DFT results

With ωB97M-V/SMD//B3LYP-D4, we obtain for Si(OH)₂(OSiH₃)(CH₂CH₃) + H₂O → Si(OH)₃(CH₂CH₃) + SiH₃(OH) (in water) (1 mol dm⁻³ in pure water, undissociated forms, no explicit solvent) (remark: checked against only a few measurements) a Gibbs free energy of reaction at 25 °C of 6.6 kJ/mol and an electronic reaction energy ΔE of 20.6 kJ/mol.